AlN, point defect Sb_N, charge +1, spin 1/2, about C3v symmetry, nucleus: Al with 4 N at 1.88 to 1.90 Å, 3.56 Å from the atom with the most spin, mean of 6 alike; r²SCAN on HSE06 geometries; ²⁷Al C_Q 2.09 MHz; N↑ − N↓ in the atom's Voronoi cell 0.000 electrons
alpha-Al2O3, F_O-C_Al pair, charge +3, spin 1/2, about C1 symmetry, nucleus: Al with 5 O at 1.80 to 1.92 Å, 1.9 Å from the atom with the most spin; r²SCAN on HSE06 geometries; ²⁷Al C_Q -5.06 MHz; N↑ − N↓ in the atom's Voronoi cell -0.004 electrons